{"compound": "Nb5MoRhGa", "space_group": "#25", "method": "GGA-PBE", "cell volume per atom [Å³ per atom]": 16.9}
{"compound": "CdI2-type MgBr2", "space_group": "P-3m1", "method": "vdW-DF3-opt2", "cell volume per atom [Å³ per atom]": 26.4}